Calculated properties

r²SCAN predicts that V_OH defect (one H inside an O vacancy) in a-In-Ga-Sn-O with In:Ga:Sn = 4:1:1 (q = -1, H–Ga = 1.56 Å, H–In = 2.11 Å, nearest O at 2.53 Å from H) (remark: a learned potential made the glass; this method's wavenumbers just missed their lab check) has a highest harmonic wavenumber of H of 1937 cm-1 and a Bader charge of H of -0.47 e.

RPBE on r²SCAN+rVV10 geometries predicts that a shorted capacitor of polar (Pca21) ZrO2 (001) on Ti-ended TiN(111) and under Mo(110) (8 cation planes thick, rock-salt TiN and bcc Mo strained to fit the film, abrupt single-domain model, polarization counted from cubic fluorite) (remark: not checked against measurements) has an energy difference between the polarities (polarized up minus down) of -0.69 J/m².

optB88-vdW//rev-vdW-DF2 gives the reaction Mo((CH3)3CN)2(N(CH3)2)2* → Mo(CH3C(CH2)(CH3)N)((CH3)3CN)(N(CH3)2)2* + H* on Mo/Si-terminated tetragonal MoSi2(110) (remark: this method puts whole depositions too far uphill) a reaction energy (each species adsorbed separately) of 0.06 eV.

LDA gives a bilayer of α-In2Se3-type Al2Se3 (fourfold side up) on α-In2Se3-type Al2Se3 (fourfold side down) in AbBcA BcAaB stacking (sites labeled bottom to top, uppercase for anions and lowercase for cations) (remark: not checked against measurements) a valence band maximum relative to the vacuum above of -4.782 eV and a conduction band minimum relative to the vacuum above of -3.374 eV.